Simulation summary

Within GGA-PBEsol, orthorhombic Al₄Ga₃Hf₃Tl₂ (F222) is found to have a volume per atom of 18.1 A^3/atom.